Simulation summary

PW91 run on tetragonal SnLi₂BaSe₄ in #121 (remark: doubtful: it includes the strain energy of another functional's geometry) finished: formation energy = -1.2 eV/atom
DFT (PBE) run on monoclinic MnNaKSb in #11 finished: formation energy = -0.1 eV/atom
PET-OMat-S (machine-learned potential) run on tetragonal Al₄NiCoIr₂ in #123 finished: formation energy = -0.8 eV/atom
DFT (PBEsol) run on monoclinic Sn₂SrO₃ in #11 finished: formation energy = -1.8 eV/atom
DFT (PBEsol) run on tetragonal niobium monophosphide in #109 finished: formation energy = -1.1 eV/atom
DFT (PBEsol) run on trigonal LaMgKH₆ in #156 finished: formation energy = -0.4 eV/atom
DFT (PBE) run on HfVRe in Imma (remark: doubtful: it includes the strain energy of another functional's geometry) finished: formation energy = -0.4 eV/atom
SevenNet-0 (machine-learned potential) run on B2 RhZr finished: formation energy = -0.7 eV/atom